Simulation summary

compound & system & theory & Hirshfeld spin on each CH₃ ligand \\
\hline
gaseous TiCp2Me2⁻ & doublet, anion of: bis(cyclopentadienyl)dimethyltitanium & ωB97X-D3(BJ) & 0.03 \\